First-principles data

VSi5C6 in P-4m2 / DFT (PBEsol) / D(E) averaged from about 0.4 eV below to about 0.4 eV above E_F: 0.198 states/eV per atom
LuRu2Si2 in I4/mmm, In substituting for Si, 1 in 10 / r²SCAN+rVV10 / D(E) averaged from about 0.4 eV below to about 0.4 eV above E_F: 0.449 states/eV per atom
Pt / DFT (r2SCAN) / D(E) averaged from about 0.4 eV below to about 0.4 eV above E_F: 1.501 states/eV per atom
NbRe3S4Te4 in R3m / DFT (PBEsol) / D(E) averaged from about 0.4 eV below to about 0.4 eV above E_F: 0.387 states/eV per atom
AgLi5AlSn in R3m, Pb_Ag, 1 out of 4 / DFT (PBEsol) / D(E) averaged from about 0.4 eV below to about 0.4 eV above E_F: 0.310 states/eV per atom
Sn in P63/mmc / DFT (PBE) / D(E) averaged from about 0.4 eV below to about 0.4 eV above E_F: 0.090 states/eV per atom
ordered Ta2.5Nb0.5Sb in P-4m2 / DFT (r2SCAN) / D(E) averaged from about 0.4 eV below to about 0.4 eV above E_F: 0.430 states/eV per atom / mixing energy relative to Nb3Sb and Ta3Sb in the Pm-3n structure: 0.295 meV atom⁻¹
eta-AuSn4 in Ccce, Pt_Au, with 25% platinum / AM05 / D(E) averaged from about 0.4 eV below to about 0.4 eV above E_F: 0.398 states/eV per atom
PdTa2S4Se2 in Cm / DFT (PBEsol) / D(E) averaged from about 0.4 eV below to about 0.4 eV above E_F: 0.182 states/eV per atom
Pb4Si4C5Ge3 in Pm / r²SCAN+SOC / D(E) averaged from about 0.4 eV below to about 0.4 eV above E_F: 0.189 states/eV per atom
güggenite (MgCu2O3), Fe_Cu, with 12.5% iron / AM05 / D(E) averaged from about 0.4 eV below to about 0.4 eV above E_F: 0.421 states/eV per atom / near-E_F spin polarization: -23.36 % / total magnetic moment per cell: 3.121 μ_B / maximum local spin moment: 2.924 μ_B
ScAgSn in P-62m, Pb_Ag, with 11.1% lead / DFT (LDA) / D(E) averaged from about 0.4 eV below to about 0.4 eV above E_F: 0.487 states/eV per atom
tetragonal Fe2As in P4/nmm, Ge substituting for As, 25% Ge / DFT (r2SCAN) / D(E) averaged from about 0.4 eV below to about 0.4 eV above E_F: 0.598 states/eV per atom / near-E_F spin polarization: -38.31 % / total magnetic moment per cell: 21.79 μ_B / maximum local spin moment: 2.915 μ_B
TaWSSe3 in P3m1 / DFT (LDA) (remark: doubtful) / D(E) averaged from about 0.4 eV below to about 0.4 eV above E_F: 0.367 states/eV per atom
YLuB4C4 in P4/m, neutral Y-on-Lu antisite, 40-atom cell / r²SCAN+rVV10 / D(E) averaged from about 0.4 eV below to about 0.4 eV above E_F: 0.160 states/eV per atom
TiV3O8 in P2/m, P_O (site 3 of 4), with 6.25% phosphorus / DFT (PBE) / D(E) averaged from about 0.4 eV below to about 0.4 eV above E_F: 0.457 states/eV per atom / near-E_F spin polarization: 91.46 % / total magnetic moment per cell: 11 μ_B / maximum local spin moment: 1.663 μ_B
ordered Zr0.5Ti0.5SeS in P3m1, P_S (site 3 of 4), 1 out of 12 / GFN1-xTB (tight binding) / D(E) averaged from about 0.4 eV below to about 0.4 eV above E_F: 0.863 states/eV per atom
TaV3Nb2N6 in P-6 / TPSS / D(E) averaged from about 0.4 eV below to about 0.4 eV above E_F: 0.264 states/eV per atom / mixing energy relative to Ta2NbN3 and V2NbN3 in the P-62m structure: -6.789 meV atom⁻¹
Co23B6 in Fm-3m, Ni substituting for Co (next to 4 Co), 1 in 23 / DFT (PBE) / D(E) averaged from about 0.4 eV below to about 0.4 eV above E_F: 1.091 states/eV per atom / near-E_F spin polarization: -56.50 % / total magnetic moment per cell: 27.08 μ_B / maximum local spin moment: 1.887 μ_B
Ti4CN3 in P4/mmm, S substituting for N (site 2 of 2), 1 in 12 / optB88-vdW / D(E) averaged from about 0.4 eV below to about 0.4 eV above E_F: 0.373 states/eV per atom
AgCuNiSn in Pm, In_Ag (next to 2 Ag, 2 Cu, 4 Ni and 4 Sn), with 12.5% indium / DFT (PBE) / D(E) averaged from about 0.4 eV below to about 0.4 eV above E_F: 0.427 states/eV per atom
Co4PdPtNi8 in P2/m / DFT (PBE) / D(E) averaged from about 0.4 eV below to about 0.4 eV above E_F: 1.351 states/eV per atom / near-E_F spin polarization: -69.42 % / maximum local spin moment: 1.808 μ_B / mixing energy relative to Co2PdNi4 and Co2PtNi4 in the R-3m structure: -1.487 meV atom⁻¹
NbWSSe3 in P3m1 / DFT (LDA) (remark: doubtful) / D(E) averaged from about 0.4 eV below to about 0.4 eV above E_F: 0.407 states/eV per atom
HgBa2CuO4 in P4/mmm, Ag_Cu, 1 out of 4 / DFT (PBE) / D(E) averaged from about 0.4 eV below to about 0.4 eV above E_F: 0.088 states/eV per atom